tetragonal TaNb2Sn in P4_2/mmc, no. 131 by PBEsol + spin-orbit coupling => electron-phonon resistivity at 300 K 140.0 μΩ-cm
monoclinic Ca4O3F2 in C2/m, no. 12 by r²SCAN => upper limit of the phonon spectrum 566 cm-1, maximum ω_LO(Γ) 566 cm-1, average phonon frequency ⟨ω⟩ 283 cm-1, Debye temperature from the mean phonon frequency 543 K, maximum phonon gap 0 cm-1, E_ZPE 52.7 meV per atom
hexagonal Nb3Se4 in P6_3/m, no. 176, T = 300 K by r²SCAN => median mean free path Λ of thermal energy carriers 37 nm, median v_g of heat-carrying phonons 2.3 km s⁻¹, median τ_ph (heat carriers) 16 ps
CuZrTiO5 in P212121 by r²SCAN => rms atomic displacement of copper per Cartesian direction at 0 K 0.042 Å, rms atomic displacement of zirconium per Cartesian direction at 0 K 0.035 Å, rms atomic displacement of titanium per Cartesian direction at 0 K 0.038 Å, rms atomic displacement of oxygen per Cartesian direction at 0 K 0.056 Å
orthorhombic SrMg2MoN4 in Pmn2_1, no. 31, T = 600 K by r²SCAN => median mean free path Λ of thermal energy carriers 42 nm, median v_g of heat-carrying phonons 3.3 km s⁻¹, median τ_ph (heat carriers) 9.1 ps
trigonal ordered Ba0.5Sr0.5V2N4 in P-31m, no. 162, T = 600 K by r²SCAN => lattice thermal conductivity 3.0 W/mK, isotope-pure lattice thermal conductivity (LTC) 3.0 W/mK, κ_L at 100 nm grain size 2.5 W/mK, lattice thermal diffusivity 1.2 mm²/s, ρc_v 2.54 MJ/(m³ K), anharmonic linewidth/frequency (heat-capacity-weighted, %) 3.0
elpasolite Cs2NaTbCl6 by r2SCAN+rVV10 (remark: without LO-TO splitting) => highest-frequency Γ mode without LO–TO splitting 298 cm-1
triclinic CuSnF6 in P-1, no. 2 by r²SCAN => upper limit of the phonon spectrum 652 cm-1, maximum ω_LO(Γ) 652 cm-1, average phonon frequency ⟨ω⟩ 281 cm-1, Debye temperature from the mean phonon frequency 538 K, maximum phonon gap 17 cm-1, E_ZPE 52.2 meV per atom